First-principles data

DFT (PBEsol) predicts that intermetallic CoAuCuSn<sub>3</sub> (space group P-3m1) has a formation energy of -0.1 eV/atom.
OFR2 gives CaZnGe (calcium zinc germanide) (space group P6<sub>3</sub>/mmc) a formation energy of -0.6 eV/atom.